DFT results

Task: estimate the PET-MAD-S 1.6 (machine-learned potential) result for Li1 Se2 Zr1 in P-3m1.
Answer: formation energy -1.6 eV per atom

Q: What does WC give for Ba1 Nb4 O12 Sr1 in P2/m (remark: doubtful: it includes the strain energy of another functional's geometry)?
A: The formation energy is -3.0 eV per atom.

Q: What does DFT-PBEsol give for Cu1 Gd1 O2 in P63/mmc (at 3 GPa)?
A: The lattice constant a is 3.554 Å, the lattice constant c is 11.21 Å, the density is 6.849 g/cm³, the mean distance to the nearest neighbour is 1.911 Å, the shortest distance from Cu to its first shell of neighbours is 1.785 Å and the longest distance from Cu to its first shell of neighbours is 1.785 Å.

Task: estimate the M05-2X result for Cd5 Pb1 Se6 in R3.
Answer: calculated band gap 3.4 eV

Q: What does MS2 give for Al2RuPd in Fm-3m (on the lattice of Hf2RuPd)?
A: The density of states within about 0.2 eV of the Fermi level is 0.497 states/eV per atom.

Task: estimate the DFT-PBEsol result for C1 Si1 in P3m1 (+1.5% uniaxial strain along [11-20]).
Answer: lowest optical phonon at the zone centre (negative if imaginary) 161.7 cm⁻¹

Q: What does PET-OMat-S (machine-learned potential) give for Cd1 Pb1 S1 Se1 in P3m1?
A: The formation energy is -0.5 eV per atom.

Q: What does MACE-MPA-0 (machine-learned potential) give for Cd2ZnSeSTe in C2?
A: The formation energy is -0.6 eV per atom.

Q: What does PET-OMat-S (machine-learned potential) give for Ge1 La2 Ni3 in R-3m (remark: without LO-TO splitting)?
A: The highest zone-center phonon frequency is 198 cm⁻¹.

Task: estimate the DFT (LDA) result for ordered Mg0.5Hg0.5S in Cm.
Answer: formation energy -0.8 eV per atom

Task: estimate the DFT (r2SCAN) result for GaSc4N5 in I4/m (remark: without LO-TO splitting).
Answer: highest zone-center phonon frequency 585 cm⁻¹

Task: estimate the DFT-PBEsol result for Li1 S1 Se1 Tl1 in I212121.
Answer: formation energy -0.6 eV per atom

Q: What does DFT-PBEsol give for TaNbAs2 in Imm2?
A: The shear modulus (Hill average) is 98.33 GPa, the Young's modulus (Hill average) is 250.5 GPa, the Poisson's ratio (Hill average) is 0.274, the longitudinal speed of sound in a polycrystal is 5.541 km/s, the transverse speed of sound in a polycrystal is 3.093 km/s and the elastic Debye temperature is 397.9 K.

Q: What does DFT-PBEsol give for Pb2 Se3 Zn1 in Cc (remark: doubtful)?
A: The mean electronic relative permittivity is 12.09 and the long-wavelength refractive index (mean over directions) is 3.477.

Q: What does HISS give for Lu1 O6 Sb1 Ti1 in P312?
A: The calculated band gap is 5.4 eV.

Task: estimate the r2SCAN+D3(BJ) result for LuOI in P4/nmm (remark: without LO-TO splitting).
Answer: highest zone-center phonon frequency 551 cm⁻¹

Q: What does GFN1-xTB (tight binding) give for C1 Ge7 in Amm2 (-1.6% biaxial strain in the (001) plane)?
A: The volume is 21 Å³ per atom.

Q: What does hybrid DFT (HSE06) give for As4 Ge1 Mg2 Pb1 in I-4?
A: The formation energy is -0.3 eV per atom.

Task: estimate the PBEsol+D3(BJ) result for Ca3SiO in Imma (remark: doubtful: it includes the strain energy of another functional's geometry).
Answer: formation energy -1.7 eV per atom

Task: estimate the HISS result for Cd1 In3 Mg2 Sc6 in C2/m (+2.4% biaxial strain in the (100) plane).
Answer: calculated band gap 0.0 eV

Task: estimate the DFT (r2SCAN) result for chalcopyrite CuGaTe2.
Answer: formation energy -0.3 eV per atom
Measurements on it find a formation enthalpy of -168.2 kJ/mol, or -0.4358 eV/atom.

Q: What does evGW0@r2SCAN give for As1 B5 N3 P1 in Imm2 (at 2 GPa)?
A: The calculated band gap is 1.3 eV.

Task: estimate the hybrid DFT (HSE06) result for Si2 V1 in Cmcm.
Answer: density of states within about 0.2 eV of the Fermi level 0.290 states/eV per atom

Q: What does DFT-PBEsol give for Al9 Nb2 Ti1 in Fmmm (remark: without LO-TO splitting)?
A: The highest zone-center phonon frequency is 381 cm⁻¹.